Calculated properties

PET-OMat-S (machine-learned potential) run on Hf2TiSe3Te3 (space group P3m1), neutral Se vacancy (site 3 of 3), 36-atom cell, from the pure elements (remark: doubtful: it includes the strain energy of another functional's geometry) finished: formation energy = 3.47 eV
HSE06 run on Ga7P3Sb4 (space group Cm), neutral P-on-Ga antisite (site 4 of 7), 42-atom cell, from the pure elements (remark: doubtful: it includes the strain energy of another functional's geometry) finished: formation energy = 2.26 eV